With r²SCAN+rVV10 shifted to the HSE06 gap, we obtain for AuKBr2Cl2 in C2/c a refractive index at 589 nm (perpendicular to the bc plane) of 2.30, a refractive index at 589 nm (along c) of 2.55 and a refractive index at 589 nm (along b) of 2.90.
With r²SCAN+rVV10, we obtain for C16H12BrNO5S in P-1 a mean Bader basin volume (C) of 10.0 Å³, a mean Bader basin volume (H) of 6.3 Å³, a mean Bader basin volume (O) of 17.0 Å³, a mean Bader basin volume (N) of 11.5 Å³, a mean Bader basin volume (S) of 5.7 Å³ and a mean Bader basin volume (Br) of 34.7 Å³.